NiCu2Al (space group F-43m, No. 216)
functional: LAK
E_form: -0.23 eV per atom

Y2InGaSe6 (space group P-3m1, No. 164)
functional: PBE
E_form: -0.89 eV per atom

PbLiOF (space group P4/nmm, No. 129)
functional: SevenNet-l3i5 (machine-learned potential)
E_form: -1.69 eV per atom

Li2NiTiS4 (space group P2/m)
functional: PBE
remark: doubtful: it includes the strain energy of another functional's geometry
E_form: -1.03 eV per atom

Cs2VPbI6 (space group Fm-3m)
functional: PET-OMat-S (machine-learned potential)
E_form: -1.05 eV per atom

Mg2Cd2S3Se (space group Cmmm, No. 65)
functional: PET-OMAD-S (machine-learned potential)
E_form: -0.95 eV per atom

In4Te2SeS (space group I-4m2, No. 119)
functional: PBEsol
E_form: -0.34 eV per atom

ordered Sn0.5Si0.5O2 (space group R-3m, No. 166)
functional: WC
remark: doubtful: it includes the strain energy of another functional's geometry
E_form: -1.84 eV per atom

ordered CaMg1.75Zn0.25 (space group Amm2, No. 38)
functional: LDA
E_form: -0.14 eV per atom

ordered AlP0.5Sb0.5 (space group P3m1, No. 156)
functional: PBE+D3(BJ)
E_form: -0.25 eV per atom

Ta3SbS10 (space group Pm, No. 6)
functional: MACE-MPA-0+D3(BJ) (machine-learned potential)
remark: doubtful: it relaxed to a cell whose proportions differ from the given one's by over 8%
E_form: -0.59 eV per atom

Ta6Co16GeSi6 (space group Fm-3m, No. 225)
functional: PBE
E_form: -0.54 eV per atom